Calculated properties

When Hf substituting for Y (site 1 of 2) in YSi3 [I4/mmm] (12.5% Hf) is calculated with PBEsol, the DOS within ~0.4 eV of EF is 0.381 states/eV per atom.

We ran HSE06 on a neutral Ge vacancy defect (VGe) in La4Ge3 [#220] (28-atom host supercell, Ge-rich regime) (remark: doubtful: it includes the strain energy of another functional's geometry) and found that its formation energy E_f is 2.9 eV.

When the (110) surface of MgSc2Zn [P4/mmm] (4.7 Å film) is calculated with HISS (remark: doubtful: it includes the strain energy of another functional's geometry), the E_surf is 1.3 J/m^2.

When B-site O (OB) in FeNiB [#62] (substitution level 1/8) is calculated with r2SCAN+rVV10, the DOS within ~0.4 eV of EF is 0.478 states/eV per atom, the spin polarization around the Fermi energy is -37.62 %, the net μ_spin per cell is 23.78 Bohr magnetons and the largest local magnetic moment (spin contribution) is 2.841 Bohr magnetons.

We ran PBEsol on a neutral H vacancy defect (VH) in CsHSe [#160] (pure-element reservoirs, 36-atom supercell) and found that its formation energy E_f is 1.4 eV.

When a (110)-oriented surface of PuRu [#221] (film 7.0 angstroms in thickness) is calculated with PBEsol (remark: doubtful), the E_surf is 1.4 J/m^2.

When a neutral O vacancy defect (VO) (site 1 of 3) in yavapaiite-type BaZrP2O8 (36 atoms/cell) is calculated with HSE06, the average nearest-neighbor outward relaxation at the defect site is -0.375 Å and the maximum host-atom displacement Δr_max is 0.384 Å.

We ran r2SCAN on PdFeOTe [#129] (remark: doubtful: it relaxed to a cell whose proportions differ from the given one's by over 8%) and found that its volume is 17 Å³ per atom.

When Ba2NiGe [R3m] is calculated with mTASK, the theoretical E_gap is 0.0 eV.

When a (010)-oriented surface of InGaAl3Sb5 [#44] (film 6.6 angstroms in thickness) is calculated with LDA, the ionization potential (IP) is 4.9 eV.

When La3CBi [#221] is calculated with HSE06, the DOS within ~0.4 eV of EF is 0.589 states/eV per atom, the Voigt–Reuss–Hill shear modulus is 42.47 GPa, the Young's modulus E in the Hill approximation is 104.6 GPa, the stiffness matrix element C11 is 136.8 GPa, the stiffness matrix element C12 is 28.84 GPa and the stiffness matrix element C44 is 36.15 GPa.

We ran PBEsol on Al-site In (InAl) in LaAg3Al2 [#191] (substitution level 1/12) and found that its DOS within ~0.4 eV of EF is 0.577 states/eV per atom.

We ran HSE06 on a (11-20)-oriented surface of NiAs-type TiSe (film 5.0 angstroms in thickness) and found that its work function Φ is 3.8 eV.

When Br substituting for Se (site 4 of 4) in InGaSe2 [P3m1] (1 in 16) is calculated with r2SCAN+D3(BJ) (remark: doubtful: the moment doesn't fit the electron count, so bands are partly filled on this k-mesh), the net μ_spin per cell is 0.600 Bohr magnetons and the largest local magnetic moment (spin contribution) is 0.050 Bohr magnetons.

When SrPtCuAs2 [P4/nmm] is calculated with PET-MAD-S 1.6 (machine-learned potential), the volume is 20 Å³ per atom.

We ran r2SCAN on LTO La2NiO4 (remark: doubtful: it includes the strain energy of another functional's geometry) and found that its heat of formation is -3.0 eV per atom.